## aluminum [Fm-3m], F-H pair (F off-centre on a vacant Al site and interstitial H), 108-site supercell, F–H distance 2.19 Å, 2 shared host neighbors, F coordinated by 3 Al and H by 4 Al
RPBE on rescaled r2SCAN geometries results
remark: not checked against measurements; takes r2SCAN's k-mesh correction, which is too large for this functional; may include binding to the vacancy beside F; the interaction reaches far, so further shells and periodic images may matter
binding energy of the complex (positive if association is favoured): 0.107 eV

## substitutional defect Cr_W in an unsupported 2H-WSe2 sheet one monolayer thick
HSE06 results
remark: may be a broken-symmetry spin state; such sites, shapes and spins missed their lab check
total magnetic moment (spin only) in charge state +1: 1 Bohr magnetons
total magnetic moment (spin only) in charge state 0: 0.0 Bohr magnetons
total magnetic moment (spin only) in charge state -1: 1 Bohr magnetons

## reaction Ti(N(CH3)2)* + H* → Ti* + HN(CH3)2* on Al-terminated γ-TiAl(110)
rev-vdW-DF2 results
remark: this method missed its lab check; the saddle is only one stage's, and another may be higher; DFT didn't follow the whole path
activation barrier with respect to the separately adsorbed reactants: 1.40 eV

## gas-phase dissociative electron attachment e⁻ + GaMe(OiPr) → Ga(OiPr) + CH3⁻
ωB97M-V//ωB97X-D3(BJ) results
remark: not checked against measurements
thermochemical threshold Eth(0 K): 0.79 eV

## indium(III) phosphide [F-43m], Lomer edge dislocation, Burgers vector 1/2⟨110⟩, line along ⟨110⟩, glide plane (001), core structure: 5/7 ring, dipole array with cores 21 Å apart
dielectric-dependent r2SCAN hybrid on r2SCAN geometries results
remark: the same calculation in HSE06 missed its lab check; the crystal between the cell's cores is strongly sheared
highest occupied electronic state of the two cores, referenced to the bulk valence band edge (bulk Eg = 1.5 eV): 0.42 eV
E_LUMO − E_VBM(bulk), lowest over both cores (bulk Eg = 1.5 eV): 1.03 eV

## NH2 adsorbed on bare Ni(111), coverage 1.20 per nm², intact
vdW-DF2 results
length of the shortest adsorbate-to-surface N-Ni bond: 1.97 angstrom

## AlCl adsorbed on Mo(321), periodic surface cell of 1.11 square nanometres
r2SCAN+rVV10//rev-vdW-DF2 results
remark: not checked against measurements
coverage-averaged adsorption energy at 0.9/nm², per adsorbate, negative when stable: -4.20 eV
coverage-averaged adsorption energy at 1.8/nm², per adsorbate, negative when stable: -4.21 eV
coverage-averaged adsorption energy at 2.7/nm², per adsorbate, negative when stable: -4.21 eV
coverage-averaged adsorption energy at 3.6/nm², per adsorbate, negative when stable: -4.20 eV
coverage-averaged adsorption energy at 5.4/nm², per adsorbate, negative when stable: -3.85 eV

## gaseous Hf(EtCp)(NMe2)2, name: bis(dimethylamido)(ethylcyclopentadienyl)hafnium
ωB97M-V without VV10//ωB97X-D3(BJ) results
dipole moment: 0.57 D